First-principles data

According to PBEsol, BaLaTi2N5 (space group P4/mmm) has an energy of formation of -1.25 eV/atom.
According to GW (G₀W₀@HSE06), orthorhombic zinc metasilicate (space group Amm2, No. 38) has a calculated smallest direct gap of 6.212 eV.
At the HSE06 level, tetragonal Ge4 Sc1 Ti1 Zr4 (space group P4/m, No. 83) shows a volume of 18.9 Å³/atom.
According to r2SCAN, AgInTe2 (space group Pca21) has an onset of strong absorption (10 per μm) of 1.509 eV, a reflectance at 589 nm of 30.50 %, a refractive index at 589 nm of 3.081, an extinction coefficient at 589 nm of 1.038, a refractive index at 193 nm of 1.370 and an extinction coefficient at 193 nm of 1.987. When AgInTe2 (chalcopyrite, I-42d) is measured, the refractive index is 3.4.
According to r2SCAN, PbCr2O5 (space group P21/m) (remark: not the ground state) has a net moment of 0.00 μB/atom.
According to LDA, trigonal S2 Se4 Ta1 Te2 W3 (space group P3m1, No. 156) (ordered P3m1 structure with 4% unlike-atom pairs) has a calculated band gap of 0.00 eV.
According to PBEsol, hexagonal Ag3 Nb2 Ru1 (space group P6₃/mmc, No. 194) has a lowest optical phonon at the zone centre (negative if imaginary) of -81.26 cm⁻¹.
At the LDA level, monoclinic C₄H₆N₆Se₃ (space group C2/c, No. 15) shows a hole mass (harmonic mean over directions) of 1.819 m_e.
At the GAM level, tetragonal Al1 Co1 Cu5 (space group I4mm, No. 107) shows a density of states within about 0.2 eV of the Fermi level of 0.555 states/eV per atom, a spin polarisation near the Fermi level of -48.50 % and a largest spin moment on one atom of 1.821 μB.
According to HSE06, monoclinic K1 La1 S2 Se2 Si1 (space group P2₁, No. 4) has an energy of formation of -1.54 eV/atom.
According to HSE06, tetragonal Pt8 Zr1 (space group I4/mmm, No. 139) has a density of states within about 0.2 eV of the Fermi level of 0.715 states/eV per atom.
According to PBEsol, orthorhombic Ge3 Ta3 Ti1 V2 (space group Amm2, No. 38) has a lattice constant a of 3.457 Å, a lattice constant b of 11.70 Å, a lattice constant c of 6.825 Å, a density of 10.95 g/cm³, a mean distance to the nearest neighbour of 2.549 Å and a shortest distance from Ti to its first shell of neighbours of 2.483 Å.
According to PBEsol, cubic Li1 Rh1 Sb1 Y1 (space group F-43m, No. 216) has a mean electron mass of 0.39 m_e.
According to PBEsol, monoclinic Mo1 O8 Sr1 V2 (space group C2/m, No. 12) (remark: doubtful: it relaxed to a cell whose proportions differ from the given one's by over 8%) has a bulk modulus of 73 GPa.
At the MACE-MPA-0+D3(BJ) (machine-learned potential) level, triclinic C₂H₈ClNOGe (space group P-1, No. 2) (under 4.5 GPa pressure) shows a volume of 9.7 Å³/atom.
At the rev-vdW-DF2 level, monoclinic magnesium metagermanate (space group P2₁/m, No. 11) (under 3 GPa pressure) (remark: doubtful) shows a hole mass (harmonic mean over directions) of 4.427 m_e.